hybrid DFT (HSE06) predicts that a two-dimensional crystal of boron monoarsenide (P63/mmc) (N = 3 layers) has an electron affinity of 4.84 eV.
SevenNet-0 (machine-learned potential) predicts that Cd2In2AlGaO8 (C2/m) has a K_0 of 141 GPa.